DFT results

Within DFT-PBEsol, a neutral missing lanthanum atom (next to 5 Cl and 1 In) in La4InCl5 [#12] (30-atom cell, from the pure elements) is found to have a defect formation enthalpy ΔHf of 1.29 eV.
Measurements on undoped ZrSiO4 (body-centred tetragonal, I41/amd) find a band gap of 6.5 eV (approximate experimental value). Within DFT-PBEsol, vanadium incorporated on the silicon sublattice in scheelite-type zirconium silicate (1 in 4) (remark: doubtful) is found to have a calculated maximum gap around the Fermi energy of 2.225 eV.
The (001) surface of Ag2Cu3Al2 [C2/m] (20.8 Å film) was studied in DFT-r2SCAN, where its calculated band gap Eg equals 0.00 eV.
Sn3Ge2 [#160] was studied in DFT-r2SCAN, where its length of lattice vector a equals 4.408 angstrom, its unit-cell edge length c equals 53.71 angstrom, its density equals 5.527 g/cm^3, its mean nearest-neighbour distance equals 2.636 angstrom and its mean nearest-neighbour (NN) distance of germanium for a coordination number of 4 equals 2.649 angstrom.
Within r²SCAN+rVV10, TiNbSn4 [#140] is found to have a near-Fermi-level density of states (DOS, window half-width ≈ 0.4 eV) of 0.578 states/eV per atom.
Within DFT-PBEsol, Rb2Cu2Mn2Te3S [C2] (remark: not the ground state) is found to have a cell volume per atom of 26.1 Å³/atom.
ZnIn4P4S [#160] was studied in SCAN+rVV10, where its harmonic mean of the directional hole effective masses equals 0.210 m_0.
Within DFT-r2SCAN, Sr2HfBiO6 [#12] is found to have an E_f of -2.82 eV/atom.